crystal & symmetry & case & theory & result \\
\hline
Ga3AlP2As2 & Pmm2 & external pressure of 0.5 GPa & DFT (r2SCAN) & static relative permittivity 11.6 \\
Co3Ge & I4/mmm & - & DFT (r2SCAN) & average Fermi velocity 2.806 10⁵ m/s; spin polarization around the Fermi energy -50.82 % \\